{"compound": "CuMoSe4", "space_group": "P-1", "system": "P-1 order with 67% unlike pairs", "method": "PBEsol", "remark": "doubtful: a label or description may not fit the structure that was computed", "density of states within about 0.4 eV of the Fermi level [states/eV per atom]": 0.545, "energy relative to the P-1 order with 0% unlike pairs [meV/atom]": 5.370}
{"compound": "TiMoCo6", "space_group": "Fm-3m", "method": "vdW-DF2", "formation energy [eV per atom]": -0.17}
{"compound": "Ca8Ni3Pt", "space_group": "Pm", "system": "-1.6% uniaxial strain along [001]", "method": "v2-sregTM", "density of states within about 0.4 eV of the Fermi level [states/eV per atom]": 0.760}
{"compound": "TlCuTiSe3", "space_group": "P21/m", "method": "PET-OMAD-S (machine-learned potential)", "formation energy [eV per atom]": -0.74}
{"compound": "Ti2Zr2O", "space_group": "P4/mmm", "system": "on the lattice of Hf2Zr2O", "method": "HSE06", "density of states within about 0.2 eV of the Fermi level [states/eV per atom]": 0.506}
{"compound": "TiS2", "system": "isolated sheet, +1% biaxial strain in its plane", "method": "PBEsol", "lowest optical phonon at the zone centre (negative if imaginary) [cm⁻¹]": 152.9}
{"compound": "TaSiC2", "space_group": "P3m1", "method": "PBEsol", "volume [Å³ per atom]": 12.2}
{"compound": "GeO2", "space_group": "C2/m", "method": "PBEsol", "remark": "doubtful", "hole mass (harmonic mean over directions) [m_e]": 3.597}